First-principles data

With r2SCAN+rVV10, we obtain for Ba2CuNiO4 (space group C2/m, #12) ((001) in-plane biaxial strain of -3%) a magnetic moment of 0.12 μB per atom.
With DFT-PBEsol, we obtain for FeGa (space group Pm-3m) (on the lattice of FeAl) a magnetic moment of 0.33 μB per atom.
With DFT-HSE06, we obtain for MoCo5 (space group Cmmm, #65) (same cell size and shape as MoPd5) (remark: doubtful: the cell isn't fully relaxed) a magnetic moment of 2.08 μB per atom.
Calculations on MnCuSe2 (space group P-4m2, #115) with HSEsol yield a magnetic moment of 1.00 μB per atom.